Computed values

compound & case & method & remark & BE(Al 2p3/2) relative to E_vac of the surface prior to adsorption (single-line experimental calibration) [eV] \\
\hline
bare α-Al2O3(0001) & surface Al atom (bonded to H and 3 O; 0.5 Å above the adsorbate-free surface's top heavy atom) beside the adsorbed product of the step SiH3* → SiH2* + H* (earlier: SiH3(NiPr2) dissociates at its bond to NiPr2), coverage 0.73 per nm² & r2SCAN ΔSCF on r2SCAN+rVV10 geometries & its lab check passed, but had no case like this; its calibration, in a metal, may not carry over; the product may have lower forms & 77.40 \\
α-cristobalite SiO₂(101) slab with single (Q3) silanols at a coverage of 4.9 nm⁻² & Al atom (in C4H10AlO3; bonded to 2 C, and to 2 O of the surface) of the adsorbed product of the step O-AlEt2* + O3 → O-AlEt(CH2CH2-OOOH)* (earlier: AlEt3 monomer binds at O-H and loses Et as C2H6), 0.61 nm⁻² coverage & r2SCAN ΔSCF on r2SCAN+rVV10 geometries & its lab check passed, but had no case like this; its calibration, in a metal, may not carry over; the product may have lower forms & 79.05 \\